## dissociation of adsorbed AlH(CH3)2 into adsorbed AlH(CH3) and CH3 on Cu-precovered, Al-terminated θ-CuAl2(001) (21.9 Cu/nm²), slab cell with a surface area of 1.46 nm²
harmonic transition-state theory on optB88-vdW//rev-vdW-DF2 results
remark: the same calculation in rev-vdW-DF2 missed its lab check on clean surfaces' barriers; the layer has a lower arrangement that the search missed; the surface itself rearranges; counts from the reactant's rearranged layer; the top may be too high, as its layer is in a higher form than the reactant's; the layer is metastable
log10 of the reaction probability per incident gas molecule at 300 °C: 0.0

## amorphous In-Ga oxide (In:Ga = 1:5), O atom (bonded to 2 In and 2 Ga at 1.96 to 2.24 Å), defect-free, quenched sample 2
r2SCAN with semicore states results
remark: such values missed their lab check; a learned potential made the glass
¹⁷O C_Q: -3.05 MHz

## alpha-quartz silica, Pt_Si, charge +1, spin 1/2, about C2 symmetry, nucleus: Si with 4 O at 1.59 to 1.68 Å, 3.15 Å from the atom with the most spin, mean of 2 alike
DFT-HSE06 results
remark: the ground state is unsure; the isotropic part lacks core polarization
²⁹Si a_iso: 9.28 MHz
silicon-29 dipolar hyperfine coupling constant (A∥ − A_iso)/2: -0.31 MHz

## BHOH* fragmentation step giving BH* + OH* on an Mo(321) slab
harmonic transition-state theory on rev-vdW-DF2 results
remark: this method missed its lab check on barriers
base-10 logarithm of the forward reaction rate constant in s⁻¹ at 200 °C: 8.8
base-10 logarithm of the forward reaction rate constant in s⁻¹ at 300 °C: 9.5
base-10 logarithm of the forward reaction rate constant in s⁻¹ at 400 °C: 10.1
log10(k_rev/s⁻¹) at 300 °C, per site at unit coverages: 3.8

## rutile cell of 16 TiO2 formula units with 1 Ti replaced with Ga and 1 H inserted interstitially, energetically preferred among sampled configurations, mechanically free, P1 structure
r2SCAN+rVV10 results
remark: not checked against measurements; the rutile cell can't hold a distortion that may lower it
effective coordination number (ECoN) of Ga: 6
largest deviation of Ga from its ideal lattice site: 0.06 Å
largest deviation of O from its ideal lattice site: 0.21 Å
average distance from H to its bonded neighbors: 0.979 Å
shortest bond distance involving hydrogen: 0.979 Å
effective coordination number (ECoN) of H: 1

## gaseous InCp, name: (cyclopentadienyl)indium
binary-encounter-Bethe (BEB) theory on Hartree-Fock orbitals with an ωB97M-V threshold results
remark: not checked against measurements
total ionization cross section at an incident electron energy of 70 eV: 15.4 Å²
total ionization cross section at an incident electron energy of 100 eV: 14.9 Å²
total ionization cross section at an incident electron energy of 200 eV: 11.8 Å²
total ionization cross section at an incident electron energy of 500 eV: 7.01 Å²
total ionization cross section at an incident electron energy of 1000 eV: 4.29 Å²

## amorphous multicomponent oxide with In, Ga and Zn cations in a mole ratio of 1:1:2, O atom (neighbours Ga at 1.89 Å (which has 4 O), Zn at 1.97 Å (5 O), Zn at 2.06 Å (4 O), In at 2.63 Å (6 O); 2.02 Å from the defect) at an O vacancy (charge +2; the missing O was bonded to 2 In and 2 Zn; nearest metals Zn at 2.0 Å, In at 2.4 Å, In at 2.4 Å, Zn at 3.0 Å and Ga at 3.4 Å)
r2SCAN with a full core hole results
remark: such values missed their lab check; a learned potential made the glass; includes a lasting rearrangement of the glass
O K-edge NEXAFS onset shift referenced to the same atom without the defect: -0.43 eV
O K-edge absorption centroid shift relative to the same atom without the defect: -0.03 eV

## bare monoclinic-phase HfO2 (-111) substrate, surface Hf atom (bonded to 6 O, and to N of the adsorbate; 0.9 Å below the adsorbate-free surface's top heavy atom) beside reacted SiMe2(NMe2)2 (split into C4H12NSi (on Hf and O) and C2H6N (on Hf)), surface coverage 0.76 nm⁻²
r2SCAN+rVV10 results
remark: other products may be lower
smallest bonded Hf–O distance: 2.04 Å
largest bond length d(Hf–O): 2.25 Å
length of the Hf-N bond to the adsorbed species: 2.50 Å